Calculated properties

r²SCAN run on B1 zirconium monocarbide finished: density of states within about 0.4 eV of the Fermi level = 0.144 states/eV per atom
HSE06 run on AuAl [Pnma], Fe substituting for Au, 6.25% Fe (remark: doubtful) finished: net spin moment of the cell = 1.732 μB